Computed values

When the reaction cyclo[C(C)CCHC(CC)CHCH]* → CCHC(CC)CHCHCC* on Ru(0001) precovered with 9.8 O per nm² (supercell area of 1.02 nm²) is calculated with optB88-vdW//rev-vdW-DF2 (remark: the same calculation in rev-vdW-DF2 missed its lab check on clean surfaces' barriers; the layer rearranges into a higher form than its reference, and a lower one may exist), the transition-state energy relative to the adsorbed reactant is 1.17 eV.